hydroxylated monoclinic HfO2(001), with 7.6 bridging OH per nm², surface Hf atom (bonded to 6 O, and to N of the adsorbate; 1.1 Å below the adsorbate-free surface's top heavy atom) beside intact adsorbed HNMe2, coverage 0.95 per nm² by HSE06 ΔSCF on r2SCAN+rVV10 geometries (remark: its lab check passed, but had no case like this; its calibration, in a metal, may not carry over; less sure for a transition metal in a compound) -> Hf 4f7/2 core-level binding energy (CLBE, from the surface's pre-adsorption vacuum level, aligned to one measured peak) 21.37 eV